compound	space group	system	theory	remark	result	lab value
BeTe	F-43m	temperature: 300	Boltzmann equation in r2SCAN	-	isotropic average of the lattice thermal conductivity at 300 K at the r2SCAN level 77.7 W/mK; lattice thermal conductivity along the least conductive direction at 300 K (BTE, r2SCAN) 77.73 W/mK; r2SCAN Boltzmann-transport lattice thermal conductivity anisotropy (highest/lowest direction) at 300 K 1.00; ⟨Γ/ω⟩ (phonon BTE, r2SCAN, 300 K) 0.23 %; relative coherence contribution to the lattice thermal conductivity at 300 K (BTE, r2SCAN) 0.22 %	-
GaGe2Si4As	#160	temperature: 300	Boltzmann equation in r2SCAN	-	isotropic average of the lattice thermal conductivity at 300 K at the r2SCAN level 51.4 W/mK; lattice thermal conductivity along the least conductive direction at 300 K (BTE, r2SCAN) 42.80 W/mK; r2SCAN Boltzmann-transport lattice thermal conductivity anisotropy (highest/lowest direction) at 300 K 1.30; ⟨Γ/ω⟩ (phonon BTE, r2SCAN, 300 K) 0.34 %; relative coherence contribution to the lattice thermal conductivity at 300 K (BTE, r2SCAN) 0.56 %	-
ordered Cd0.5Zn0.5O	#122	temperature: 300	Boltzmann equation in r2SCAN	-	isotropic average of the lattice thermal conductivity at 300 K at the r2SCAN level 10.7 W/mK; lattice thermal conductivity along the least conductive direction at 300 K (BTE, r2SCAN) 9.76 W/mK; r2SCAN Boltzmann-transport lattice thermal conductivity anisotropy (highest/lowest direction) at 300 K 1.15; ⟨Γ/ω⟩ (phonon BTE, r2SCAN, 300 K) 1.11 %; relative coherence contribution to the lattice thermal conductivity at 300 K (BTE, r2SCAN) 2.22 %	-
PdPtS2	#47	temperature: 300	Boltzmann equation in r2SCAN	-	isotropic average of the lattice thermal conductivity at 300 K at the r2SCAN level 52.8 W/mK; lattice thermal conductivity along the least conductive direction at 300 K (BTE, r2SCAN) 43.58 W/mK; r2SCAN Boltzmann-transport lattice thermal conductivity anisotropy (highest/lowest direction) at 300 K 1.64; ⟨Γ/ω⟩ (phonon BTE, r2SCAN, 300 K) 0.30 %; relative coherence contribution to the lattice thermal conductivity at 300 K (BTE, r2SCAN) 0.00 %	-
AlSi4As	#31	temperature: 300	Boltzmann equation in r2SCAN	-	isotropic average of the lattice thermal conductivity at 300 K at the r2SCAN level 42.3 W/mK; lattice thermal conductivity along the least conductive direction at 300 K (BTE, r2SCAN) 27.87 W/mK; r2SCAN Boltzmann-transport lattice thermal conductivity anisotropy (highest/lowest direction) at 300 K 2.20; ⟨Γ/ω⟩ (phonon BTE, r2SCAN, 300 K) 0.30 %; relative coherence contribution to the lattice thermal conductivity at 300 K (BTE, r2SCAN) 0.55 %	-
GeRe2O6	#162	temperature: 300	Boltzmann equation in r2SCAN	-	isotropic average of the lattice thermal conductivity at 300 K at the r2SCAN level 37.7 W/mK; lattice thermal conductivity along the least conductive direction at 300 K (BTE, r2SCAN) 34.48 W/mK; r2SCAN Boltzmann-transport lattice thermal conductivity anisotropy (highest/lowest direction) at 300 K 1.14; ⟨Γ/ω⟩ (phonon BTE, r2SCAN, 300 K) 0.40 %; relative coherence contribution to the lattice thermal conductivity at 300 K (BTE, r2SCAN) 0.00 %	-
La2ScGaO6	P21/c	temperature: 300	Boltzmann equation in r2SCAN	-	isotropic average of the lattice thermal conductivity at 300 K at the r2SCAN level 4.7 W/mK; lattice thermal conductivity along the least conductive direction at 300 K (BTE, r2SCAN) 4.01 W/mK; r2SCAN Boltzmann-transport lattice thermal conductivity anisotropy (highest/lowest direction) at 300 K 1.32; ⟨Γ/ω⟩ (phonon BTE, r2SCAN, 300 K) 2.80 %; relative coherence contribution to the lattice thermal conductivity at 300 K (BTE, r2SCAN) 10.41 %	-
CuAl4As3Te2	I-4m2	temperature: 300	Boltzmann equation in r2SCAN	-	isotropic average of the lattice thermal conductivity at 300 K at the r2SCAN level 15.0 W/mK; lattice thermal conductivity along the least conductive direction at 300 K (BTE, r2SCAN) 7.20 W/mK; r2SCAN Boltzmann-transport lattice thermal conductivity anisotropy (highest/lowest direction) at 300 K 2.63; ⟨Γ/ω⟩ (phonon BTE, r2SCAN, 300 K) 0.52 %; relative coherence contribution to the lattice thermal conductivity at 300 K (BTE, r2SCAN) 0.53 %	-
tetragonal yttrium oxyfluoride	-	temperature: 300	Boltzmann equation in r2SCAN	-	isotropic average of the lattice thermal conductivity at 300 K at the r2SCAN level 5.6 W/mK; lattice thermal conductivity along the least conductive direction at 300 K (BTE, r2SCAN) 3.58 W/mK; r2SCAN Boltzmann-transport lattice thermal conductivity anisotropy (highest/lowest direction) at 300 K 1.85; ⟨Γ/ω⟩ (phonon BTE, r2SCAN, 300 K) 5.10 %; relative coherence contribution to the lattice thermal conductivity at 300 K (BTE, r2SCAN) 9.00 %	-
K3Ba4AgZr4Nb4O24	P-43m	temperature: 300	Boltzmann equation in r2SCAN	-	isotropic average of the lattice thermal conductivity at 300 K at the r2SCAN level 3.9 W/mK; lattice thermal conductivity along the least conductive direction at 300 K (BTE, r2SCAN) 3.90 W/mK; r2SCAN Boltzmann-transport lattice thermal conductivity anisotropy (highest/lowest direction) at 300 K 1.00; mean phonon Γ/ω (r2SCAN, 300 K) 3.4 %	-
actinium(III) oxide	#12	temperature: 300	Boltzmann equation in r2SCAN	-	isotropic average of the lattice thermal conductivity at 300 K at the r2SCAN level 1.62 W/mK; lattice thermal conductivity along the least conductive direction at 300 K (BTE, r2SCAN) 1.30 W/mK; r2SCAN Boltzmann-transport lattice thermal conductivity anisotropy (highest/lowest direction) at 300 K 1.53; ⟨Γ/ω⟩ (phonon BTE, r2SCAN, 300 K) 5.05 %; relative coherence contribution to the lattice thermal conductivity at 300 K (BTE, r2SCAN) 24.79 %	-
lithium niobite	#194	temperature: 300	Boltzmann equation in r2SCAN	-	isotropic average of the lattice thermal conductivity at 300 K at the r2SCAN level 20.1 W/mK; lattice thermal conductivity along the least conductive direction at 300 K (BTE, r2SCAN) 5.29 W/mK; r2SCAN Boltzmann-transport lattice thermal conductivity anisotropy (highest/lowest direction) at 300 K 5.21; ⟨Γ/ω⟩ (phonon BTE, r2SCAN, 300 K) 1.60 %; relative coherence contribution to the lattice thermal conductivity at 300 K (BTE, r2SCAN) 1.00 %	-
beta-NaFeO2-type zinc germanium nitride	-	temperature: 300	Boltzmann equation in r2SCAN	-	isotropic average of the lattice thermal conductivity at 300 K at the r2SCAN level 63.9 W/mK; lattice thermal conductivity along the least conductive direction at 300 K (BTE, r2SCAN) 61.83 W/mK; r2SCAN Boltzmann-transport lattice thermal conductivity anisotropy (highest/lowest direction) at 300 K 1.08; ⟨Γ/ω⟩ (phonon BTE, r2SCAN, 300 K) 0.72 %; relative coherence contribution to the lattice thermal conductivity at 300 K (BTE, r2SCAN) 0.32 %	-
NiAs-type VTe	P63/mmc	temperature: 300	Boltzmann equation in r2SCAN	without scattering by spins	isotropic average of the lattice thermal conductivity at 300 K at the r2SCAN level 11.2 W/mK; lattice thermal conductivity along the least conductive direction at 300 K (BTE, r2SCAN) 10.96 W/mK; r2SCAN Boltzmann-transport lattice thermal conductivity anisotropy (highest/lowest direction) at 300 K 1.06	-
Cs5TlSc2(BO3)4	#1	temperature: 300	Boltzmann equation in r2SCAN	-	isotropic average of the lattice thermal conductivity at 300 K at the r2SCAN level 0.52 W/mK; lattice thermal conductivity along the least conductive direction at 300 K (BTE, r2SCAN) 0.39 W/mK; r2SCAN Boltzmann-transport lattice thermal conductivity anisotropy (highest/lowest direction) at 300 K 1.52; ⟨Γ/ω⟩ (phonon BTE, r2SCAN, 300 K) 7.08 %; relative coherence contribution to the lattice thermal conductivity at 300 K (BTE, r2SCAN) 47.31 %	-
Be4Sb2SiTe3	I-4m2	temperature: 300	Boltzmann equation in r2SCAN	-	isotropic average of the lattice thermal conductivity at 300 K at the r2SCAN level 51.8 W/mK; lattice thermal conductivity along the least conductive direction at 300 K (BTE, r2SCAN) 33.85 W/mK; r2SCAN Boltzmann-transport lattice thermal conductivity anisotropy (highest/lowest direction) at 300 K 1.79; ⟨Γ/ω⟩ (phonon BTE, r2SCAN, 300 K) 0.24 %; relative coherence contribution to the lattice thermal conductivity at 300 K (BTE, r2SCAN) 0.17 %	-
CuBS2	#122	temperature: 300	Boltzmann equation in r2SCAN	-	isotropic average of the lattice thermal conductivity at 300 K at the r2SCAN level 11.7 W/mK; lattice thermal conductivity along the least conductive direction at 300 K (BTE, r2SCAN) 11.08 W/mK; r2SCAN Boltzmann-transport lattice thermal conductivity anisotropy (highest/lowest direction) at 300 K 1.17; ⟨Γ/ω⟩ (phonon BTE, r2SCAN, 300 K) 1.60 %; relative coherence contribution to the lattice thermal conductivity at 300 K (BTE, r2SCAN) 1.91 %	-
CsGe	P-43n	temperature: 300	Boltzmann equation in r2SCAN	-	isotropic average of the lattice thermal conductivity at 300 K at the r2SCAN level 0.32 W/mK; lattice thermal conductivity along the least conductive direction at 300 K (BTE, r2SCAN) 0.32 W/mK; r2SCAN Boltzmann-transport lattice thermal conductivity anisotropy (highest/lowest direction) at 300 K 1.00; ⟨Γ/ω⟩ (phonon BTE, r2SCAN, 300 K) 5.32 %; relative coherence contribution to the lattice thermal conductivity at 300 K (BTE, r2SCAN) 43.41 %	-
BeSiB2As4	#82	temperature: 300	Boltzmann equation in r2SCAN	-	isotropic average of the lattice thermal conductivity at 300 K at the r2SCAN level 156.6 W/mK; lattice thermal conductivity along the least conductive direction at 300 K (BTE, r2SCAN) 140.96 W/mK; r2SCAN Boltzmann-transport lattice thermal conductivity anisotropy (highest/lowest direction) at 300 K 1.17; ⟨Γ/ω⟩ (phonon BTE, r2SCAN, 300 K) 0.14 %; relative coherence contribution to the lattice thermal conductivity at 300 K (BTE, r2SCAN) 0.04 %	-
MgWMo2N6	#160	temperature: 300	Boltzmann equation in r2SCAN	-	isotropic average of the lattice thermal conductivity at 300 K at the r2SCAN level 76.1 W/mK; lattice thermal conductivity along the least conductive direction at 300 K (BTE, r2SCAN) 30.09 W/mK; r2SCAN Boltzmann-transport lattice thermal conductivity anisotropy (highest/lowest direction) at 300 K 3.29; ⟨Γ/ω⟩ (phonon BTE, r2SCAN, 300 K) 0.31 %; relative coherence contribution to the lattice thermal conductivity at 300 K (BTE, r2SCAN) 0.10 %	-
InAlF6	R-3	temperature: 300	Boltzmann equation in r2SCAN	-	isotropic average of the lattice thermal conductivity at 300 K at the r2SCAN level 6.2 W/mK; lattice thermal conductivity along the least conductive direction at 300 K (BTE, r2SCAN) 5.35 W/mK; r2SCAN Boltzmann-transport lattice thermal conductivity anisotropy (highest/lowest direction) at 300 K 1.45; ⟨Γ/ω⟩ (phonon BTE, r2SCAN, 300 K) 2.48 %; relative coherence contribution to the lattice thermal conductivity at 300 K (BTE, r2SCAN) 4.97 %	-
Be2B2O5	#44	temperature: 300	Boltzmann equation in r2SCAN	-	isotropic average of the lattice thermal conductivity at 300 K at the r2SCAN level 80.8 W/mK; lattice thermal conductivity along the least conductive direction at 300 K (BTE, r2SCAN) 46.08 W/mK; r2SCAN Boltzmann-transport lattice thermal conductivity anisotropy (highest/lowest direction) at 300 K 3.13; ⟨Γ/ω⟩ (phonon BTE, r2SCAN, 300 K) 0.50 %; relative coherence contribution to the lattice thermal conductivity at 300 K (BTE, r2SCAN) 1.00 %	-
Ga3Rh5O12	#146	temperature: 300	Boltzmann equation in r2SCAN	-	isotropic average of the lattice thermal conductivity at 300 K at the r2SCAN level 24.0 W/mK; lattice thermal conductivity along the least conductive direction at 300 K (BTE, r2SCAN) 23.89 W/mK; r2SCAN Boltzmann-transport lattice thermal conductivity anisotropy (highest/lowest direction) at 300 K 1.02; ⟨Γ/ω⟩ (phonon BTE, r2SCAN, 300 K) 0.85 %; relative coherence contribution to the lattice thermal conductivity at 300 K (BTE, r2SCAN) 1.50 %	-
B1 magnesium sulphide	-	temperature: 300	Boltzmann equation in r2SCAN	-	isotropic average of the lattice thermal conductivity at 300 K at the r2SCAN level 17.0 W/mK; lattice thermal conductivity along the least conductive direction at 300 K (BTE, r2SCAN) 17.01 W/mK; r2SCAN Boltzmann-transport lattice thermal conductivity anisotropy (highest/lowest direction) at 300 K 1.00; ⟨Γ/ω⟩ (phonon BTE, r2SCAN, 300 K) 1.33 %; relative coherence contribution to the lattice thermal conductivity at 300 K (BTE, r2SCAN) 1.19 %	-
ordered Ga0.5Al0.5N	#160	temperature: 300	Boltzmann equation in r2SCAN	-	isotropic average of the lattice thermal conductivity at 300 K at the r2SCAN level 152.8 W/mK; lattice thermal conductivity along the least conductive direction at 300 K (BTE, r2SCAN) 115.45 W/mK; r2SCAN Boltzmann-transport lattice thermal conductivity anisotropy (highest/lowest direction) at 300 K 1.49; ⟨Γ/ω⟩ (phonon BTE, r2SCAN, 300 K) 0.30 %; relative coherence contribution to the lattice thermal conductivity at 300 K (BTE, r2SCAN) 0.00 %	-
cesium metatitanate	#64	temperature: 300	Boltzmann equation in r2SCAN	-	isotropic average of the lattice thermal conductivity at 300 K at the r2SCAN level 0.98 W/mK; lattice thermal conductivity along the least conductive direction at 300 K (BTE, r2SCAN) 0.61 W/mK; r2SCAN Boltzmann-transport lattice thermal conductivity anisotropy (highest/lowest direction) at 300 K 2.68; ⟨Γ/ω⟩ (phonon BTE, r2SCAN, 300 K) 5.00 %; relative coherence contribution to the lattice thermal conductivity at 300 K (BTE, r2SCAN) 19.12 %	-
CaB2C2	I4/mcm	temperature: 300	Boltzmann equation in r2SCAN	-	isotropic average of the lattice thermal conductivity at 300 K at the r2SCAN level 35.0 W/mK; lattice thermal conductivity along the least conductive direction at 300 K (BTE, r2SCAN) 15.68 W/mK; r2SCAN Boltzmann-transport lattice thermal conductivity anisotropy (highest/lowest direction) at 300 K 2.85; ⟨Γ/ω⟩ (phonon BTE, r2SCAN, 300 K) 0.51 %; relative coherence contribution to the lattice thermal conductivity at 300 K (BTE, r2SCAN) 1.09 %	-
YNbCo2Sb2	#115	temperature: 300	Boltzmann equation in r2SCAN	-	isotropic average of the lattice thermal conductivity at 300 K at the r2SCAN level 11.3 W/mK; lattice thermal conductivity along the least conductive direction at 300 K (BTE, r2SCAN) 10.35 W/mK; r2SCAN Boltzmann-transport lattice thermal conductivity anisotropy (highest/lowest direction) at 300 K 1.13; ⟨Γ/ω⟩ (phonon BTE, r2SCAN, 300 K) 0.73 %; relative coherence contribution to the lattice thermal conductivity at 300 K (BTE, r2SCAN) 1.38 %	-
gallium(III) nitride	-	temperature: 300	Boltzmann equation in r2SCAN	-	isotropic average of the lattice thermal conductivity at 300 K at the r2SCAN level 230.6 W/mK; lattice thermal conductivity along the least conductive direction at 300 K (BTE, r2SCAN) 229.73 W/mK; r2SCAN Boltzmann-transport lattice thermal conductivity anisotropy (highest/lowest direction) at 300 K 1.01; ⟨Γ/ω⟩ (phonon BTE, r2SCAN, 300 K) 0.20 %; relative coherence contribution to the lattice thermal conductivity at 300 K (BTE, r2SCAN) 0.00 %	thermal conductivity = 2 W/(cm K) (300 K)
ScTi4Ni4CuGe5	#160	temperature: 300	Boltzmann equation in r2SCAN	-	isotropic average of the lattice thermal conductivity at 300 K at the r2SCAN level 15.0 W/mK; lattice thermal conductivity along the least conductive direction at 300 K (BTE, r2SCAN) 11.32 W/mK; r2SCAN Boltzmann-transport lattice thermal conductivity anisotropy (highest/lowest direction) at 300 K 1.49; ⟨Γ/ω⟩ (phonon BTE, r2SCAN, 300 K) 0.37 %; relative coherence contribution to the lattice thermal conductivity at 300 K (BTE, r2SCAN) 1.51 %	-
chalcopyrite cadmium germanium phosphide	-	temperature: 300	Boltzmann equation in r2SCAN	-	isotropic average of the lattice thermal conductivity at 300 K at the r2SCAN level 14.0 W/mK; lattice thermal conductivity along the least conductive direction at 300 K (BTE, r2SCAN) 14.02 W/mK; r2SCAN Boltzmann-transport lattice thermal conductivity anisotropy (highest/lowest direction) at 300 K 1.00; ⟨Γ/ω⟩ (phonon BTE, r2SCAN, 300 K) 0.68 %; relative coherence contribution to the lattice thermal conductivity at 300 K (BTE, r2SCAN) 0.97 %	thermal conductivity = 11 W/(m K) (298 K)
scandium(III) oxide	#60	temperature: 300	Boltzmann equation in r2SCAN	-	isotropic average of the lattice thermal conductivity at 300 K at the r2SCAN level 9.4 W/mK; lattice thermal conductivity along the least conductive direction at 300 K (BTE, r2SCAN) 8.96 W/mK; r2SCAN Boltzmann-transport lattice thermal conductivity anisotropy (highest/lowest direction) at 300 K 1.12; ⟨Γ/ω⟩ (phonon BTE, r2SCAN, 300 K) 1.89 %; relative coherence contribution to the lattice thermal conductivity at 300 K (BTE, r2SCAN) 8.05 %	Sc2O3 (cubic, Ia-3): thermal conductivity = 18 W/(m K)